Calculations on a nearest-neighbor Fe_Ga–Li_Ga pair in GaN (charge -2, spin 5/2, about Cs symmetry, nucleus: Ga with 4 N at 1.88 to 1.98 Å, 3.15 Å from the atom with the most spin, mean of 2 alike) with r2SCAN on HSE06 geometries (remark: the isotropic part lacks core polarization; in a test radical the isotropic part was over 25% off the all-electron value) yield an A_iso(⁶⁹Ga) of 6.95 MHz and a ⁶⁹Ga anisotropic hyperfine parameter b (A∥ = a + 2b) of 0.88 MHz.